DFT results

At the SOGGA11 level, trigonal Hf3S2Se6Zr (space group P3m1, #156) shows a harmonic mean of the directional hole effective masses of 0.292 m_e. At the r²SCAN-L level, triclinic B3LiS5 (space group P1, #1) (remark: doubtful: it includes the strain energy of another functional's geometry) shows a formation energy per atom of -0.7 eV per atom. According to LDA, Au9ZnGa2 (space group P4/mmm) has a near-Fermi-level density of states (DOS, window half-width ≈ 0.4 eV) of 0.372 states/eV per atom. At the LDA level, a 2D form of ordered SnSe0.5Te0.5 (both in-plane lattice constants changed by -1.2%) (remark: doubtful) shows a WF of 3.9 eV. According to BEEF-vdW, M'-LuO4Ta has an average electron effective mass of 2.09 m_e. According to PBEsol, rhombohedral BrCsF2 (space group R-3m, #166) (using the CsClF2 cell parameters) has a computed minimum direct band gap of 3.329 eV. According to r2SCAN, tetragonal GeS4Sb2 (space group I-4m2, #119) has a formation energy per atom of -0.1 eV per atom. According to HSE06, hexagonal GaSnTi4 (space group P-6m2, #187) has a computed bandgap energy of 0.0 eV. At the r²SCAN+D3(BJ) level, triclinic CH2As4 (space group P1, #1) shows a computed minimum direct band gap of 1.413 eV. According to HSE06, trigonal Al3Co4Nb2 (space group P-3m1, #164) has a magnetization M of 0.8 μ_B/atom. According to HSEsol, 6R-Se2Ta (-0.5% equibiaxial strain in (0001)) has a near-Fermi-level density of states (DOS, window half-width ≈ 0.2 eV) of 0.481 states/eV per atom. According to PBEsol, cubic Al4CdIn3Ir4Rh4 (space group P-43m, #215) has a formation energy per atom of -0.5 eV per atom. According to LDA, Na2FeRuO6 (space group R-3) has a magnetization M of 0.2 μ_B/atom. According to r2SCAN, trigonal Al2GaO6Sc (space group P-3m1, #164) (+3% axial strain in the [0001] direction) has an average volume per atom of 10 A^3/atom. At the optPBE-vdW level, rhombohedral HgP2 (space group R3m, #160) shows an average electron effective mass of 0.28 m_e. At the PBEsol level, tetragonal CoPt2Sc3 (space group P4/mmm, #123) shows a near-Fermi-level density of states (DOS, window half-width ≈ 0.2 eV) of 0.592 states/eV per atom, a spin polarisation near the Fermi level of -3.64 % and a maximum local spin moment of 0.594 μB. According to rVV10, C10H6Tl2F4N4 (space group C2/m) has an average volume per atom of 12 A^3/atom. According to optB86b-vdW, monoclinic CuNiPt10 (space group P2/m, #10) has a near-Fermi-level density of states (DOS, window half-width ≈ 0.4 eV) of 1.113 states/eV per atom, a spin polarisation near the Fermi level of -7.61 % and a maximum local spin moment of 0.709 μB. At the PET-OMat-S (machine-learned potential) level, hexagonal FeInS7Y3 (space group P63, #173) shows a single-crystal elastic constant C44 of 27.39 GPa, a VRH Poisson's ratio of 0.296, a longitudinal wave velocity of the polycrystalline aggregate of 4.852 km s⁻¹, a transverse elastic wave velocity in the polycrystal of 2.612 km s⁻¹ and a Debye temperature from elastic wave velocities of 314.9 K. According to optB88-vdW, monoclinic CoMo2Si2 (space group C2/m, #12) (using the CoTi2Si2 cell parameters) has a near-Fermi-level density of states (DOS, window half-width ≈ 0.2 eV) of 0.887 states/eV per atom. According to PBEsol, tetragonal Pd2Si (space group I4/mmm, #139) has a near-Fermi-level density of states (DOS, window half-width ≈ 0.4 eV) of 0.340 states/eV per atom. At the rVV10 level, monoclinic C18H10Cl2Sb2O4 (space group P21/c, #14) shows a bulk elastic modulus of 17 GPa. According to PBEsol, hexagonal Ge3Mn5 (+1.2% equibiaxial strain in (0001)) has an average volume per atom of 13 A^3/atom. At the PBEsol level, hematophanite (ClFe3O8Pb4) (under an applied pressure of 3 GPa) shows a magnetization M of 0.7 μ_B/atom.